Calculated properties

Calculations on the reaction CF3C2H4SH → C3H4F3S* + H* (by S-H scission, opening one of the surface's Si-O bonds) on amorphous SiO2 with 4.1 OH per nm² (1.45 nm² cell) with HSE06-D3(BJ)//r2SCAN+rVV10 (remark: r2SCAN+rVV10 missed its lab check on barriers; a lower path may exist; one patch of a glass that a learned potential made; the slab has a lower form) yield an activation energy Ea referenced to the adsorbed state of 1.53 eV and a ΔETS (vs. separated reactants) of 0.77 eV. With RPBE//r2SCAN+rVV10, we obtain for the etch step F2(g) → F (on a further Ge and a further Si) + F (on a further Si), with the surface's Ge-Si parted (the first reaction of F2 near the Si-Ge back bond of (*Ge)SiF3; once the site has reacted with 2 F2; Ge in place of three of the site's Si neighbours) on Si(100)-(2×1):F with one F on each dimer atom (A = 1.18 nm² per surface cell) (remark: r2SCAN+rVV10 missed its lab check on barriers; a lower path may exist; another bond may react more easily; the saddle may be that of another motion) an activation energy Ea, referenced to the adsorbed state of 0.33 eV, an apparent activation barrier relative to the separated reactants of 0.46 eV, an energy barrier for the back reaction of 5.38 eV and a max_(i<j) (Ej − Ei) along the reaction path of 0.46 eV. Calculations on the reaction O-H* + SiMe3(NMe2) → O-SiMe3* + HNMe2 (SiMe3(NMe2) = (dimethylamino)trimethylsilane) on Si0.5Ge0.5(100), with OH on each dimer's Si and H on its Ge, on alternate sides of the row (slab cell with a surface area of 1.22 nm²) with HSE06-D3(BJ)//r2SCAN+rVV10 (remark: r2SCAN+rVV10 missed its lab check on barriers; one random arrangement of the alloy) yield an activation energy Ea referenced to the adsorbed state of 0.53 eV and a ΔETS (vs. separated reactants) of -0.37 eV. With optB88-vdW//r2SCAN+rVV10, we obtain for the reaction hexyne → C6H10* (in which the surface's Si-N bond parts; hexyne = 3-hexyne) on amorphous Si3N4 with 4.3 NH2 and 4.3 NH per nm² (1.16 nm² cell) (remark: r2SCAN+rVV10 missed its lab check on barriers; its edge-sharing tetrahedra may be unusually reactive; one patch of a glass that a learned potential made; the adsorbed and transition states count from slightly different forms of the surface; the reference surface relaxed to a lower form; the slab has a lower form; the surface rearranged as it relaxed) an activation energy Ea referenced to the adsorbed state of 1.91 eV. With ωB97M-V//r2SCAN+rVV10, we obtain for the reaction C3H9OSi* + H* → C3H10OSi at a full inhibitor layer of (dimethylamino)trimethylsilane (bound by SiMe3(NMe2) + H* → SiC3H9* + C2H7N; 2.7 per nm²) on amorphous Al2O3 film surface with an areal OH density of 7.2/nm² (slab cell with a surface area of 1.11 nm²) (remark: r2SCAN+rVV10 missed its lab check on layers' densities and losses; one patch of a glass that a learned potential made; the slab has a lower form) an Ea of 0.60 eV, a ΔE_rxn to the adsorbed products of 0.38 eV, a reaction energy to the separated products of 1.65 eV and a by-product desorption energy of 1.27 eV.